Calculated properties

According to r2SCAN+rVV10, GaGeNi2 (P21) has a mass per unit volume of 8.80 g/cm^3, an E_hull (compound itself excluded from the hull) of 53 meV/atom, a cohesive energy of 4.52 eV/atom and an electronic density of states at the Fermi level N(EF) of 0.42 per eV per atom. According to r2SCAN+rVV10, 1T-PtTe2 has a magnetic moment per atom of 0.0 μB/atom. According to G0W0 with the Wannier-Mott model (from r2SCAN), In2P2Sr (P63/mmc) (remark: with the binding by the Wannier-Mott model) has a calculated optical gap E_opt from G_0W_0 plus the Bethe-Salpeter equation of 1.03 eV and a lowest direct exciton energy (G0W0+BSE) of 1.03 eV. According to PBEsol+DMFT at 600 K with no U on the anions, BaAg2MnV2O8 (P-3) (double counting: following, bands: pbesol, kelvin: 600) has a DMFT magnetic-ion character of the band-edge states (lesser of the two edge values, 0 if there is no gap or a broad band defines it) of 1 %. According to r²SCAN, LaNiSb (F-43m) has a mass per unit volume of 7.37 g/cm^3, an E_hull (compound itself excluded from the hull) of 88 meV/atom and a cohesive energy of 4.64 eV/atom. According to r²SCAN, the (021) surface of Zr3S (Cmcm) has a surface energy per unit area of 1.5 J/m^2. At the r²SCAN level, Mn4Sn7Tm4 (I4/mmm) (remark: 4f moments left out) shows a maximum local magnetic moment of 3.75 μ_B, a spontaneous magnetization of 0.00 T, a magnitude of the spin polarisation P at the Fermi energy of 0.00 % and a min(E_non-FM) − EFM of -39 meV per magnetic atom. At the HSE level, cubic LiO2Rh shows a formation enthalpy of -1.4 eV/atom.